1. BaCaCuPt3 (space group R3m): HSE computed band gap 0.00 eV
2. L21 AlNi2V, (110) face, 4.1 Å film: HSE (remark: doubtful: it includes the strain energy of another functional's geometry) surface energy 2.06 J/m2
3. NOZr3 (space group R-3): HSE density of states within about 0.4 eV of the Fermi level 0.340 states/eV per atom
4. AsAuSr (space group P63/mmc), (11-20) face, 8.9 Å film: r²SCAN electron affinity 3.21 eV
5. Hf3Te8Ti, As replacing Te (next to 3 Hf) in a sheet, 1 in 24: r2SCAN+SOC (remark: doubtful: it includes the strain energy of another functional's geometry) substitution energy 0.70 eV
6. Al2PtYZn (space group I4mm), (100) face, 12.2 Å film: rev-vdW-DF2 computed band gap 0.00 eV
7. Ga4As3Bi (space group C2), Al substituting for Ga (next to 2 As and 2 Bi), 1 in 24: PET-OMat-S (machine-learned potential) substitution energy -0.07 eV
8. AgInLa4 (space group P4/mmm), (110) face, 8.3 Å film: r²SCAN work function 3.09 eV
9. AgBS2 (space group P21), (100) surface, 13.0 Å film: LDA computed band gap 1.42 eV
10. IrRh2Zn (space group I4/mmm): PET-OMAD-S (machine-learned potential) volume 13.5 Å³/atom
11. CGe5Si6 (space group Pm), neutral C self-interstitial, 24-atom cell, from the pure elements: N12 (remark: doubtful: it includes the strain energy of another functional's geometry) defect formation energy 0.60 eV
12. AlPSZn (space group R3m), (11-20) face, 9.6 Å film: GGA-PBEsol surface energy 0.75 J/m2